When Cs<sub>4</sub>H<sub>2</sub>FBr in Pmmm is calculated with PET-MAD-S 1.6 (machine-learned potential) (remark: doubtful: the cell and its end members may not have kept one structure), the ΔH<sub>mix</sub> relative to Cs<sub>4</sub>H<sub>3</sub>Br (Pmmm) and Cs<sub>4</sub>F<sub>3</sub>Br (Pmmm) is -11.46 meV per atom.
We ran PET-MAD-S 1.6 (machine-learned potential) on Cs<sub>4</sub>HF<sub>2</sub>Br in Pmmm (remark: doubtful: the cell and its end members may not have kept one structure) and found that its ΔH<sub>mix</sub> relative to Cs<sub>4</sub>H<sub>3</sub>Br (Pmmm) and Cs<sub>4</sub>F<sub>3</sub>Br (Pmmm) is 18.11 meV per atom.